Calculated properties

We ran TASK on substitutional Sn on an Ga site with added H near the amorphous Al2O3/amorphous InGaZnO4 interface (depth in a-InGaZnO4 = 0.6 Å, relative to interface 1) (remark: one site in one model; one charge is only metastable; the glass itself may hold the carrier; includes a wider rearrangement of the stack; the same calculation in HSE06 missed its lab check) and found that its transition level above valence band of amorphous InGaZnO4 (+2/+1) is 3.04 eV.

We ran TASK on O vacancy with added Cl near the amorphous SiO2/amorphous InGaZnO4 interface (model 2) (depth in a-SiO2 = 1.7 Å, relative to interface 1) (remark: one site in one model; one charge is only metastable; a nearby site is lower; a lower state of another sort isn't counted; the same calculation in HSE06 missed its lab check) and found that its transition level above valence band of amorphous InGaZnO4 (+1/0) is 3.09 eV.